Simulation summary

We ran PBE on orthorhombic CoSrOS (space group Pmmm) and found that its formation energy is -1.2 eV/atom.
We ran PET-OMAD-S+D3(BJ) (machine-learned potential) on trigonal Bi2TeSe (space group P3m1) and found that its formation energy is -0.3 eV/atom.
We ran PBEsol on monoclinic Al2Ga2SbAs3 (space group Cm) (remark: doubtful: it includes the strain energy of another functional's geometry) and found that its formation energy is -0.3 eV/atom.
We ran PET-OMAD-S (machine-learned potential) on orthorhombic Pd3Mo2 (space group Cmcm) and found that its formation energy is -0.1 eV/atom.
We ran r2SCAN on Sn2HfTiO6 (space group I4mm) and found that its formation energy is -2.5 eV/atom.
We ran LAK on hexagonal PbCuLa (space group P6_3/mmc) (remark: doubtful: it includes the strain energy of another functional's geometry) and found that its formation energy is -0.4 eV/atom.
When hexagonal BSb (space group P-6m2) is calculated with MACE-MPA-0 (machine-learned potential) (remark: doubtful: it includes the strain energy of another functional's geometry), the formation energy is 0.7 eV/atom.
We ran PBE on tetragonal GaAlCdTe4 (space group I-4) and found that its formation energy is -0.4 eV/atom.
We ran PBEsol on tetragonal W2TaNb (space group P4/mmm) and found that its formation energy is -0.1 eV/atom.
When orthorhombic BiLi2SbO4 (space group Pmma) is calculated with PBE, the formation energy is -1.4 eV/atom.
When tetragonal AgNaB2Te4 (space group I422) is calculated with PET-OMat-S (machine-learned potential), the formation energy is 0.1 eV/atom.
We ran PBE on a sheet of ScSb3Te6 and found that its formation energy is -0.4 eV/atom.